* oxygen vacancy near the a-HfO2/a-Al2O3 interface, site in the amorphous HfO2 film, 3.0 Å off interface 1, CN = 3 (Hf): HSE06 (remark: one site in one model; shallow levels aren't counted; a lower structure may be missing) stable charge state q at EF = EV (amorphous HfO2) 2 e, stable charge state at the CBM of amorphous HfO2 0.00 e
* near-interfacial V_O defect containing 2 added F atoms, a-HfO2 on a-SiO2, at a depth of 2.7 Å in amorphous HfO2 from interface 1: HISS (remark: one site in one model; shallow levels aren't counted; includes a wider rearrangement of the stack) stable charge state q at EF = EV (amorphous HfO2) 2 e, stable charge state at the CBM of amorphous HfO2 0.00 e